compound	symmetry	case	method	remark	result	observed
monoclinic Li4NCl	C2/m	Pb(Li) defect (6-fold site), -1.5% biaxial strain in the (10-10) plane (indexed on the ordered cell), 1 in 16	BLYP	-	net spin magnetisation per cell 1 Bohr magnetons; highest spin magnetic moment among all atomic sites 0.383 Bohr magnetons	-
trigonal Hf6O	P-31m	neutral N(i) defect, hafnium-rich, 28 atoms/cell	MS-PBEl	doubtful: it includes the strain energy of another functional's geometry	formation energy -3.44 eV	-
TeSe2	-	S substituting for Se in a sheet, 1 in 24	DFT-PBEsol	-	ionization energy 5.30 eV	-
tetragonal NbRh8 (001)	I4/mmm	d_slab = 5.7 Å	HSE12s	doubtful: it includes the strain energy of another functional's geometry	surface energy per unit area 2.87 J/m2	-
orthorhombic Ba3Al4	Immm	-	DFT-PBEsol	-	lowest zone-center optical phonon frequency (negative if imaginary) 40.16 cm^-1	-
ZrTaCr2O8	Cmmm	-	mBEEF	-	electronic density of states near the Fermi level (within about 0.4 eV) 0.241 states/eV per atom; spin polarization near E_F 99.93 %; highest spin magnetic moment among all atomic sites 2.627 Bohr magnetons	-
hexagonal LuLi4Ag	P6/mmm	-	PET-OMAD-S (machine-learned potential)	-	mean atomic volume 18.9 A^3/atom	-
trigonal LiTl2GaF6	P-3m1	neutral Ga(Tl) defect, supercell of 30 atoms	DFT-r2SCAN	-	average outward displacement of the defect's nearest neighbors -0.006 Å; greatest distance moved by any host atom 0.379 Å	-
Mo2STe3	Pmn21	sheet, 1 layer	DFT-HSE06	-	computed band gap 1.56 eV	-
tetragonal LaIr2GaGe (100)	P4/nmm	d_slab = 10.5 Å	r²SCAN+D3(BJ)	doubtful: it includes the strain energy of another functional's geometry	surface energy per unit area 1.74 J/m2	-
wurtzite-derived Mg2PN3	-	Se(P) defect, 1 in every 6 substituted	DFT (LDA)	-	net spin magnetisation per cell 1 Bohr magnetons; highest spin magnetic moment among all atomic sites 0.359 Bohr magnetons	-
tetragonal Ag3Cu5	P4mm	-	DFT-r2SCAN	-	a-axis lattice constant 2.787 Å; c 14.07 Å	-
tetragonal Hf4FeSi (101)	P4/mcc	d_slab = 4.1 Å	DFT (LDA)	-	electronic density of states near the Fermi level (within about 0.2 eV) 1.148 states/eV per atom	-
monoclinic RbFeS2 (001)	C2/c	d_slab = 9.5 Å	DFT (LDA)	-	magnetic moment 0.50 μB per atom	-
triclinic magnesium titanate (100)	P-1	d_slab = 10.0 Å	DFT-HSE06	-	computed E_g^dir 5.215 eV	bulk MgTiO3 (R-3): band gap = 3.7 eV (298 K)
rhombohedral CrMn3Te8	R-3m	two-dimensional structure, 1-layer-thick film	rVV10	-	ΔE_f -0.05 eV/atom	-
hexagonal nickel polonide (10-10)	P6_3/mmc	d_slab = 3.6 Å	DFT-HSE06	doubtful: it includes the strain energy of another functional's geometry	surface energy per unit area 0.39 J/m2	-
trigonal Sc2HfRu3	P-3m1	-	DFT-r2SCAN	-	a-axis lattice constant 4.530 Å; c 11.08 Å	-
Fe4Pt	I4/m	Co substituting for Pt, 1 in 5	HSEsol	-	electronic density of states near the Fermi level (within about 0.4 eV) 0.312 states/eV per atom; spin polarization near E_F -27.72 %; net spin magnetisation per cell 63.13 Bohr magnetons; highest spin magnetic moment among all atomic sites 3.154 Bohr magnetons	-
Pd2AuCu9	P4/mmm	Cd substituting for Cu (site 2 of 4), 1 in 36	SevenNet-0 (machine-learned potential)	-	energy of substitution 0.05 eV	-
tetragonal TiRhCu	I4mm	neutral Cu(Ti) defect, supercell of 27 atoms	TASK	-	electronic density of states near the Fermi level (within about 0.4 eV) 0.484 states/eV per atom	-
SrCa6Mg2	P4/mmm	Y substituting for Ca (site 2 of 3), 1 in 24	DFT-PBEsol	-	electronic density of states near the Fermi level (within about 0.4 eV) 1.170 states/eV per atom	-
orthorhombic Nb5Ge3	Fmmm	Be(Ge) defect (10-fold site), 1 in every 12 substituted	DFT-r2SCAN	-	electronic density of states near the Fermi level (within about 0.4 eV) 0.355 states/eV per atom	-
Ba5SeS3Te	Cm	-	PET-OMAD-S (machine-learned potential)	-	mean atomic volume 34.6 A^3/atom	-
trigonal Nb2WAlC2	P3m1	neutral V(Nb) defect (site 4 of 4), 48-atom host supercell, chemical potentials taken from the elemental phases	r²SCAN+SOC	-	formation energy 4.07 eV	-
NbO	Pm-3m	Pt substituting for Nb, 1 in 12	MS1	-	electronic density of states near the Fermi level (within about 0.4 eV) 0.385 states/eV per atom	-
Mg3Ir2Ag	P4/mmm	(110) surface, 9.0 Å film	DFT-r2SCAN	-	average nearest-neighbor distance 2.675 Å; height difference between the highest and lowest nuclei in the film 7.103 Å; shortest interatomic distance 2.606 Å	-
trigonal V2AlF9	P-3m1	Mn(V) defect, 1 in every 6 substituted	BEEF-vdW	-	net spin magnetisation per cell 14 Bohr magnetons; highest spin magnetic moment among all atomic sites 4.452 Bohr magnetons	-
Ti2Ir2Co2ZnAl	P-4m2	neutral Ir-on-Ti antisite (site 2 of 2), 32-atom cell, from the pure elements	DFT-PBEsol	-	formation energy 2.79 eV	-
Ta3WRu2	P4/mmm	(101) surface, 12.0 Å film	DFT-HSE06	doubtful: it includes the strain energy of another functional's geometry	surface energy per unit area 3.34 J/m2	-
tetragonal RuPt2 (001)	I4/mmm	d_slab = 5.8 Å	optB88-vdW	doubtful	electronic density of states near the Fermi level (within about 0.2 eV) 1.448 states/eV per atom	-
hexagonal TaWSSe3	P-6m2	neutral V(Se) defect (site 3 of 3), 36-atom host supercell, chemical potentials taken from the elemental phases	OFR2	doubtful: it includes the strain energy of another functional's geometry	formation energy 3.38 eV	-